When gaseous RhF3⁺ (cation of: rhodium trifluoride) is calculated with ωB97M-V//ωB97X-D3(BJ) (remark: a ground state's spin is unsure), the multiplicity of the electronic ground state is 2.
When gaseous Sn(OH)3 is calculated with ωB97M-V//PBE0-D3(BJ), the ground-state spin multiplicity (2S+1) is 2.